Computed values

At the SCAN level, PbSnTe2 (R-3m, no. 166) (remark: doubtful: it includes the strain energy of another functional's geometry) shows a formation energy of -0.30 eV/atom.